{"formula": "Mg2P2Se6", "sg": "R-3", "case": "F on Se's site, in the growth that favours it most", "xc": "r2SCAN+rVV10 with HSE06 band edges", "midgap formation energy [eV]": 1.01}
{"formula": "wurtzite GaN", "sg": "P6_3mc, hexagonal", "case": "tantalum-for-gallium substitution, in the growth limit that most favours this defect", "xc": "r2SCAN with HSE06 band edges", "remark": "further charges may be stable", "midgap formation energy [eV]": 0.67}
{"formula": "monoclinic LaGaTe2", "sg": "P2_1/m, monoclinic", "case": "vacancy on the tellurium sublattice, at (0.72, 0.25, 0.93), Wyckoff 2e, for the growth condition that minimizes the defect's E_f", "xc": "r2SCAN+rVV10 with HSE06 band edges", "midgap formation energy [eV]": 2.33}
{"formula": "tetragonal CuInTe2", "sg": "I-42d, tetragonal", "case": "magnesium-for-copper substitution, in the growth limit that most favours this defect", "xc": "r2SCAN+rVV10 with HSE06 band edges", "remark": "further charges may be stable", "midgap formation energy [eV]": 0.46}
{"formula": "Tb3Cu3Sb4", "sg": "I-43d", "case": "interstitial H, in the growth that favours it most", "xc": "r2SCAN with HSE06 band edges", "midgap formation energy [eV]": 1.43}
{"formula": "dolomite-type MgSn(BO3)2", "case": "holmium-for-magnesium substitution, in the growth limit that most favours this defect", "xc": "r2SCAN with HSE06 band edges", "midgap formation energy [eV]": 0.22}
{"formula": "orthorhombic Ca2Sb2O7", "sg": "Imma, orthorhombic", "case": "lanthanum-for-calcium substitution, Wyckoff 4c, x = 0.25, y = 0.25, z = 0.25, in the chemical potential limit that most favors the defect", "xc": "r2SCAN with HSE06 band edges", "midgap formation energy [eV]": -1.27}
{"formula": "Aurivillius-phase Bi2W2O9", "sg": "Pbcn, orthorhombic", "case": "chlorine-for-oxygen substitution, Wyckoff position 8d at (0.09, 0.47, 0.99), chemical potential limit that minimizes the defect formation energy", "xc": "r2SCAN with HSE06 band edges", "midgap formation energy [eV]": 1.15}
{"formula": "tetragonal perovskite SrSnO3", "case": "nitrogen-for-oxygen substitution, Wyckoff position 4a at (0, 0, 0.25), chemical potentials most favourable to the defect", "xc": "r2SCAN with HSE06 band edges", "midgap formation energy [eV]": 3.00}
{"formula": "wurtz-stannite Ag2CdGeS4", "case": "promethium-for-cadmium substitution, in the growth limit that most favours this defect", "xc": "r2SCAN with HSE06 band edges", "remark": "further charges may be stable", "midgap formation energy [eV]": 0.84}
{"formula": "orthorhombic BiPS4", "sg": "Ibca, orthorhombic", "case": "chlorine-for-sulfur substitution, 16f site at (0.1, 0.11, 0.5), most favorable growth conditions for the defect", "xc": "r2SCAN+rVV10 with HSE06 band edges", "midgap formation energy [eV]": 0.17}
{"formula": "anorthite (CaAl2Si2O8)", "sg": "P-1, triclinic", "case": "lithium-for-calcium substitution, most favourable growth environment for this defect, position 2i, (x, y, z) = (0.19, 0.08, 0.08)", "xc": "r2SCAN with HSE06 band edges", "remark": "further charges may be stable", "midgap formation energy [eV]": 0.45}